First-principles data

Ca2TiRuO6 (space group P21/c) | r2SCAN | density: 4.80 g/cm³ | energy above competing phases: 5 meV/atom | cohesive energy: 5.98 eV/atom | states at Fermi level: 0.26 per eV per atom
LaTl2 (space group Imma) | r2SCAN | net magnetic moment: 0.11 μB per atom
VMnAs (space group P-62m) | LDA | formation energy: -0.34 eV per atom
Li2 O3 Re1 (space group #12) | r2SCAN | calculated band gap: 1.01 eV